Computed values

[r2SCAN+rVV10] hydroxyl-covered α-Al2O3(0001) surface bearing 15.3 bridging OH groups nm⁻², reaction O-H* + (O)2Hf(NEtMe)2* → (O)3Hf(NEtMe)* + HNEtMe (later ligand exchange; following O-H* + Hf(NEtMe)4 → O-Hf(NEtMe)3* + HNEtMe and then O-H* + O-Hf(NEtMe)3* → (O)2Hf(NEtMe)2* + HNEtMe; the grafted Hf is bonded to two O and one OH of the surface), 1.37 nm² supercell (remark: this method missed its lab check on barriers): activation barrier = 0.06 eV, reverse barrier (from the adsorbed products) = 0.96 eV, overall barrier (largest rise from any state to a later one, desorption included) = 1.00 eV
[HSE06-D3(BJ)//r2SCAN+rVV10] α-cristobalite SiO2(101) with 4.9 single Si-OH groups per nm², reaction O-Sn(NMe2)3* + H2O → O-Sn(NMe2)2(OH)* + HNMe2 (co-reactant's ligand exchange; following O-H* + Sn(NMe2)4 → O-Sn(NMe2)3* + HNMe2; the grafted Sn is bonded to one O of the surface), 1.63 nm² supercell (remark: r2SCAN+rVV10 missed its lab check on barriers; a barrierless path may exist; a lower path may exist): activation barrier (from the adsorbed state) = 0.32 eV, transition-state energy (relative to the separated reactants) = -0.41 eV, reverse barrier (from the adsorbed products) = 0.28 eV, overall barrier (largest rise from any state to a later one, desorption included) = 0.68 eV